Computed values

| Crystal | Symmetry | Case | Functional | Result |
|---|---|---|---|---|
| LaYSbO₂ | I4mm, #107 | - | r²SCAN | N(E) within ~0.4 eV of EF 0.154 states/eV per atom |
| SrZn₃Ga₉ | C2/m, #12 | Si at the Ga position (Si_Ga) (site 1 of 5), 5.56% Si doping | r²SCAN | N(E) within ~0.4 eV of EF 0.315 states/eV per atom |
| Ti₃NiGe₂Si₂ | Pm, #6 | Ag at the Ni position (Ag_Ni), 1 out of 4 | LDA | N(E) within ~0.4 eV of EF 0.582 states/eV per atom |
| Ni₃InSnS₂ | R3̄m, #166 | Zn at the In position (Zn_In), 1 out of 4 | HSE03 | N(E) within ~0.4 eV of EF 0.310 states/eV per atom |
| Bi₄As₃ | R3̄m, #166 | neutral C interstitial (Cᵢ), simulation box of 28 atoms | HSE06 | N(E) within ~0.4 eV of EF 0.435 states/eV per atom |
| FeNbGe₂ | P4/nmm, #129 | Mo at the Nb position (Mo_Nb), 1 out of 8 | r²SCAN | N(E) within ~0.4 eV of EF 0.386 states/eV per atom; spin polarisation near the Fermi level -38.64 %; net magnetic moment of the simulation cell (spin only) 23.31 Bohr magnetons; max. atomic spin moment ms 2.864 Bohr magnetons |
| Si₂CGe | C2, #5 | - | PBEsol | N(E) within ~0.4 eV of EF 0.098 states/eV per atom |
| MnRuCoSn | F4̄3m, #216 | - | LDA | N(E) within ~0.4 eV of EF 0.767 states/eV per atom; spin polarisation near the Fermi level 67.38 %; max. atomic spin moment ms 2.989 Bohr magnetons |
| niobium disulfide (NbS₂) | - | Se at the S position (Se_S) in a sheet, 1 out of 24 | r2SCAN+SOC | N(E) within ~0.4 eV of EF 0.277 states/eV per atom |
| Sc₅Se₄ | I4/m, #87 | neutral Sc-site vacancy (V_Sc) (4-fold site), simulation box of 27 atoms | TM | N(E) within ~0.4 eV of EF 0.810 states/eV per atom |
| G-phase MnAl₁₂ | - | Ag at the Mn position (Ag_Mn), 1 out of 4 | HSE06 | N(E) within ~0.4 eV of EF 0.263 states/eV per atom |
| HfPd₄Te₅Se₅ | P3m1, #156 | - | HSE06 | N(E) within ~0.4 eV of EF 0.315 states/eV per atom |